{"formula": "Ni3PtGeSi3", "sg": "Pm, monoclinic", "case": "uniaxial [001] strain of +1.5%", "xc": "SevenNet-l3i5 (machine-learned potential)", "V/N [Å³/atom]": 13.3}
{"formula": "AlS", "sg": "I4/mcm, tetragonal", "case": "under 2 GPa pressure", "xc": "r2SCAN", "V/N [Å³/atom]": 20.0}
{"formula": "Ga3In4P2As5", "sg": "R3m, rhombohedral", "case": "-2.4% isotropic strain within the (0001) plane", "xc": "MACE-MPA-0 (machine-learned potential)", "V/N [Å³/atom]": 25.5}
{"formula": "TiZrCN", "sg": "P4/mmm, tetragonal", "xc": "PBEsol", "V/N [Å³/atom]": 11.0}